Simulation summary

[r2SCAN] rhombohedral Ca2LaNbO6 in R3, No. 146 (remark: signs depend on the cell's orientation): linear electrooptic coefficient r33 (electronic only) = 1.89 pm/V, linear electrooptic coefficient r51 (electronic only) = 0.15 pm/V, linear electrooptic coefficient r22 (electronic only) = -0.58 pm/V, linear electrooptic coefficient r13 (electronic only) = 0.14 pm/V, linear electrooptic coefficient r11 (electronic only) = 0.41 pm/V, linear electrooptic coefficient r41 (electronic only) = 0.00 pm/V
[r2SCAN+U] triclinic V2Si2O7 in P-1, No. 2, T/K = 300: third- to second-order force ratio F_3/F_2 in percent at classical thermal displacements = 13, percent 4-phonon contribution to τ⁻¹ of heat-carrying phonons = 16, percentage of lattice thermal conductivity from wave-like tunnelling = 6
[r2SCAN] rhombohedral BaMg2(AsO4)2 in R-3, No. 148: shortest As–O distance = 1.66 Å, shortest Mg–O distance = 2.06 Å, shortest Ba–O distance = 2.93 Å
[r2SCAN] orthorhombic CuAuIn2S4 in Fmm2, No. 42: average phonon frequency of the Cu atoms = 109 1/cm, average phonon frequency of the Au atoms = 66 1/cm, average phonon frequency of the In atoms = 117 1/cm, average phonon frequency of the S atoms = 258 1/cm
[HSE06 with spin–orbit coupling] tetragonal SrMoO4, holes: Seebeck coefficient at 600 K and a carrier concentration of 1e+18 cm⁻³ = 816 uV/K, Seebeck coefficient at 600 K and a carrier concentration of 1e+19 cm⁻³ = 618 uV/K, Seebeck coefficient at 600 K and a carrier concentration of 1e+20 cm⁻³ = 420 uV/K, Seebeck coefficient at 600 K and a carrier concentration of 1e+21 cm⁻³ = 225 uV/K
[r2SCAN] CaCuSF in P4/nmm: shortest Ca–F distance = 2.32 Å, shortest Cu–S distance = 2.40 Å
[r2SCAN+rVV10] cubic Cs2PoI6 in Fm-3m, No. 225: mean on-site force constant Φ_ii of Cs = 12 N/m, mean on-site force constant Φ_ii of Po = 145 N/m, mean on-site force constant Φ_ii of I = 41 N/m
[r2SCAN with spin–orbit coupling] rhombohedral Li8CeO6 in R-3, No. 148, conduction electrons (remark: The electrons are so heavy that they may hop rather than move in bands, which the calculation assumes): Seebeck coefficient at 600 K and a carrier concentration of 1e+18 cm⁻³ = -833 uV/K, Seebeck coefficient at 600 K and a carrier concentration of 1e+19 cm⁻³ = -634 uV/K, Seebeck coefficient at 600 K and a carrier concentration of 1e+20 cm⁻³ = -436 uV/K, Seebeck coefficient at 600 K and a carrier concentration of 1e+21 cm⁻³ = -233 uV/K
[HSE06 with spin–orbit coupling] rhombohedral CaBi2ZrO6 in R3, No. 146, conduction electrons: Seebeck coefficient at 900 K and a carrier concentration of 1e+18 cm⁻³ = -708 uV/K, Seebeck coefficient at 900 K and a carrier concentration of 1e+19 cm⁻³ = -510 uV/K, Seebeck coefficient at 900 K and a carrier concentration of 1e+20 cm⁻³ = -313 uV/K, Seebeck coefficient at 900 K and a carrier concentration of 1e+21 cm⁻³ = -128 uV/K
[r2SCAN+rVV10] tetragonal SnO: mean on-site force constant Φ_ii of Sn = 160 N/m, mean on-site force constant Φ_ii of O = 138 N/m
[HSE06] monoclinic Zn4V2O9 in P2_1, No. 4, holes: max. power factor/τ (T = 300 K) = 10 ×10¹⁰ W/(m K² s), max. power factor/τ (T = 600 K) = 16 ×10¹⁰ W/(m K² s), max. power factor/τ (T = 900 K) = 16 ×10¹⁰ W/(m K² s)
[HSE06 with spin–orbit coupling] rock-salt SnTe in Fm-3m, No. 225, holes: Seebeck coefficient at 300 K and a carrier concentration of 1e+18 cm⁻³ = 166 uV/K, Seebeck coefficient at 300 K and a carrier concentration of 1e+19 cm⁻³ = 87 uV/K, Seebeck coefficient at 300 K and a carrier concentration of 1e+20 cm⁻³ = 58 uV/K
[r2SCAN+rVV10 and r2SCAN] LiC5H3O2N4·2H2O in P1 (remark: signs depend on the cell's orientation): piezo constant e11 = -0.09 C/m2, piezo constant e12 = -0.24 C/m2, piezo constant e13 = -0.02 C/m2, piezo constant e14 = 0.04 C/m2, piezo constant e15 = 0.03 C/m2, piezo constant e16 = 0.10 C/m2
[r2SCAN] tetragonal Ti2Pt2InBi in I-42d, No. 122: constant-volume specific heat (Cv, 298 K) = 0.175 J g⁻¹ K⁻¹
[HSE06 with spin–orbit coupling] rhombohedral Cu3NbTe3Se in R3m, No. 160, holes: max. power factor/τ (T = 300 K) = 4.8 ×10¹⁰ W/(m K² s), max. power factor/τ (T = 600 K) = 16 ×10¹⁰ W/(m K² s), max. power factor/τ (T = 900 K) = 28 ×10¹⁰ W/(m K² s)
[r2SCAN] monoclinic SrTiGe2O7 in C2, No. 5, T/K = 600: lattice thermal conductivity along the a axis = 2.2 W/(m K), κ_L,b = 1.7 W/(m K), lattice part of the thermal conductivity along c = 2.3 W/(m K)